rev-vdW-DF2 run on (CH3)2NNH2 adsorbed on Ru(0001) precovered with 9.8 O per nm², 1.02 nm² cell finished: Bader charge on the adsorbate (net) = 0.34 e, ΔΦ (after minus before adsorption) = -1.70 eV, largest harmonic frequency of the adsorbed species = 3353 cm^-1
rev-vdW-DF2 run on B adatom on Ir(211) precovered with 3.7 B atoms per nm², in-plane cell area 1.09 nm² finished: Bader charge on the adsorbate (net) = 0.32 e, ΔΦ (after minus before adsorption) = -0.02 eV, largest harmonic frequency of the adsorbed species = 574 cm^-1